{"formula": "alpha-cristobalite SiO2 (101) surface carrying 4.9 × 10¹⁴ single silanols/cm²", "case": "band of the antisymmetric C-H stretch of CH3 bonded to N (the lower in wavenumber of 2 such; 5 modes per cell) at the reacting site after the step B-O-H* + Hf(NMe2)4 → B-O-Hf(NMe2)3* + HNMe2 (earlier: BCl3 binds at O-H and loses Cl as HCl, then H2O replaces the grafted group's Cl with OH, releasing HCl (twice)), 1.6 nm² cell", "xc": "r2SCAN+rVV10", "remark": "such values missed their lab check in r2SCAN+rVV10; the product may have lower forms", "harmonic wavenumber (intensity-weighted mean) [cm-1]": 2988, "anharmonic wavenumber (Morse estimate) [cm-1]": 2859, "harmonic wavenumber with D in place of H [cm-1]": 2211}